Simulation summary

Ga2Rh3Mg3 in No. 71
functional: DFT-r2SCAN
E_form: -0.54 eV per atom

Zr2Co2Al in Cmmm
functional: DFT-r2SCAN
E_form: -0.32 eV per atom

WYO4 in No. 65
functional: r2SCAN+U
E_form: -2.91 eV per atom

HgPtRb2H6 in No. 164
functional: r2SCAN+rVV10
E_form: -0.32 eV per atom

KCeF4 in Pnma
functional: r2SCAN+U
E_form: -4.01 eV per atom

Zn4Ag3Co in No. 123
functional: DFT-r2SCAN
E_form: -0.01 eV per atom

In2PtPd in No. 225
functional: DFT-r2SCAN
E_form: -0.55 eV per atom

tetragonal double perovskite WZnSr2O6
functional: DFT-r2SCAN
E_form: -2.71 eV per atom

Zn5Cu2Ir2 in No. 2
functional: DFT-r2SCAN
E_form: -0.19 eV per atom

SnZn8Au2 in No. 12
functional: DFT-r2SCAN
E_form: 0.01 eV per atom

ZnAu6Y2 in No. 164
functional: DFT-r2SCAN
E_form: -0.64 eV per atom

Cr2ZnGeO6 in No. 146
functional: r2SCAN+U
E_form: -2.09 eV per atom

SrKRbH4 in No. 107
functional: r2SCAN+rVV10
E_form: -0.39 eV per atom

USr2K2Se6 in No. 12
functional: r2SCAN+rVV10
E_form: -1.68 eV per atom

AgPd6As in No. 12
functional: DFT-r2SCAN
E_form: -0.17 eV per atom

InZnAg5 in No. 123
functional: DFT-r2SCAN
E_form: 0.04 eV per atom

Co3PdN in Pm-3m
functional: DFT-r2SCAN
E_form: -0.02 eV per atom

Ta4RhCo2Se12 in No. 12
functional: r2SCAN+rVV10
E_form: -0.76 eV per atom

NpPtPbO6 in No. 163
functional: DFT-r2SCAN
E_form: -1.83 eV per atom

BiLaSb in No. 63
functional: r2SCAN+rVV10
E_form: -0.93 eV per atom

C22H14N8O14 in No. 2
functional: r2SCAN+rVV10
E_form: -0.14 eV per atom

ZnCaSr2N in No. 123
functional: r2SCAN+rVV10
E_form: -0.49 eV per atom

MgCu2O4 in No. 74
functional: DFT-r2SCAN
E_form: -1.17 eV per atom

VCeLaN4 in No. 63
functional: DFT-r2SCAN
E_form: -1.46 eV per atom

In3NiMgLa in No. 51
functional: DFT-r2SCAN
E_form: -0.47 eV per atom

InZn2IrBa in No. 123
functional: DFT-r2SCAN
E_form: -0.41 eV per atom

MgSc3N in No. 8
functional: DFT-r2SCAN
E_form: -0.84 eV per atom

orthorhombic Ni3Ta
functional: DFT-r2SCAN
E_form: -0.34 eV per atom

WBa3N4 in No. 31
functional: DFT-r2SCAN
E_form: -1.05 eV per atom

AlB2-type YbSi2
functional: DFT-r2SCAN
E_form: -0.53 eV per atom

Li2GeV2SiO10 in No. 6
functional: DFT-r2SCAN
E_form: -2.44 eV per atom

ordered CaMg1.5Zn0.5 in No. 194
functional: DFT-r2SCAN
E_form: -0.16 eV per atom